Computed values

Task: estimate the PET-OMat-S (machine-learned potential) result for a neutral Pd vacancy in Ca-Pd-Ag compound Ca2Pd3Ag (R-3m) (24-site supercell, all Δμ = 0 relative to the elemental phases).
Answer: formation energy 1.77 eV

Task: estimate the r2SCAN result for neutral Fe on the Mn site in manganese chromium iron oxide (Mn2Cr3FeO8) (R-3m) (28-site supercell, all Δμ = 0 relative to the elemental phases) (remark: doubtful: the run may have ended in a false, metastable or unconverged electronic or spin state).
Answer: formation energy 1.58 eV